Computed values

DFT (PBEsol) run on ScMoO2 (10-10) surface (R-3m), film 8.7 angstroms in thickness finished: work function = 4.1 eV
DFT (PBEsol) run on Co2NiCu (100) surface (I-4m2), film 5.3 angstroms in thickness (remark: doubtful) finished: spin polarisation near the Fermi level = -70.96 %
DFT (PBEsol) run on PtMn (P4/mmm), Pd substituting for Mn, 1 in 16 (remark: not the ground state) finished: lattice constant a = 2.850 Å, lattice constant c = 3.541 Å, mean distance from the doped site to its 12 nearest neighbours = 2.744 Å, change in volume per atom = -0.166 %
r2SCAN meta-GGA run on Ca3In12Sn (P4/mmm) finished: lattice constant a = 4.660 Å, lattice constant c = 19.20 Å
DFT-LDA run on CrAl3 (I4/mmm), W_Cr defect, 1 out of 8 (remark: doubtful: it includes the strain energy of another functional's geometry) finished: substitution energy = -0.1 eV
HSE06 hybrid DFT run on yttrium iodide (YI3), neutral V_Y defect in a sheet, 32-atom simulation cell (remark: doubtful) finished: ionization energy = 6.4 eV
DFT (PBEsol) run on Ag3Zn4Al4 (100) surface (P-1), film 4.7 angstroms in thickness finished: computed band gap = 0.0 eV
LDA (VWN) run on SbTeCl (P3m1) finished: computed band gap = 0.9 eV
HSE06 hybrid DFT run on Na2H4AlO4Cl (P4/nmm), neutral V_Al defect, 48-site supercell, all Δμ = 0 relative to the elemental phases (remark: doubtful: it includes the strain energy of another functional's geometry) finished: formation energy = 9.0 eV
DFT (PBEsol) run on Mg3PtPd2Zn3 (P-62m), Sn substituting for Zn, 1 in 9 finished: substitution energy = -0.1 eV
HSE06 hybrid DFT run on TlMnCl3 (Pnma) finished: lattice constant a = 9.149 Å, lattice constant b = 3.865 Å, lattice constant c = 14.90 Å, density = 4.611 g/cm³, mean distance to the nearest neighbour = 2.649 Å, shortest distance between two atoms = 2.449 Å; vs observed: TlMnCl3 (phase not stated): density = 4.74 g/cm³ (297 K, immersion in n-dodecane)
r2SCAN+rVV10 run on KBr3 (R-3m), Te substituting for Br (2-fold site), 1 in 24 finished: substitution energy = 1.1 eV
MACE-MPA-0 (machine-learned potential) run on TiNb2Ga4 (I4/mmm), neutral V_Ti defect, 28-site supercell, all Δμ = 0 relative to the elemental phases finished: formation energy = 1.3 eV
DFT (PBEsol) run on Fe2MnSnN (P4/mmm), Ga_Sn defect, 25% Ga-doped (remark: doubtful: the cells may be in different spin or electronic states, so their differences needn't come from the stated change) finished: density of states within about 0.4 eV of the Fermi level = 1.046 states/eV per atom, spin polarisation near the Fermi level = -25.26 %
r2SCAN+D4 run on BiSbSe2Te (R3m), sheet, 2 layers finished: ionization energy = 5.6 eV
AM05 run on ZrCr5MoP4 (Amm2) (remark: doubtful: it includes the strain energy of another functional's geometry) finished: formation energy = -0.7 eV per atom
r2SCAN-L run on B20 nickel monosilicide, Al_Si defect, 1 out of 16 (remark: doubtful: it includes the strain energy of another functional's geometry) finished: substitution energy = -1.2 eV
SevenNet-l3i5 (machine-learned potential) run on Ba3Mg2As4 (C2/m) finished: shear modulus (Hill average) = 18.66 GPa, Young's modulus (Hill average) = 48.00 GPa, Poisson's ratio (Hill average) = 0.286, longitudinal speed of sound in a polycrystal = 3.672 km/s, transverse speed of sound in a polycrystal = 2.010 km/s, elastic Debye temperature = 213.9 K
DFT-LDA run on Y2SiS (I41/amd) finished: density of states within about 0.4 eV of the Fermi level = 0.288 states/eV per atom
r2SCAN+SOC run on ordered In0.2Ga0.8As0.2Sb0.8 (R3m), neutral As_Sb defect (site 4 of 4), 30-site supercell, all Δμ = 0 relative to the elemental phases (remark: doubtful: it includes the strain energy of another functional's geometry) finished: formation energy = -0.2 eV
MACE-MPA-0 (machine-learned potential) run on Sc4CP2 (100) surface (Pbam), film 12.9 angstroms in thickness finished: surface energy = 1.6 J/m²
AM05 run on VMoP2 (10-10) surface (P-3m1), film 5.4 angstroms in thickness finished: computed band gap = 0.0 eV
HISS run on SrAuSbSe3 (010) surface (P21/m), film 8.0 angstroms in thickness finished: ionization energy = 5.5 eV
r2SCAN meta-GGA run on MgNi5As2 (C2/m) finished: density = 7.373 g/cm³, mean distance to the nearest neighbour = 2.330 Å, mean distance from As to its 7 nearest neighbours = 2.343 Å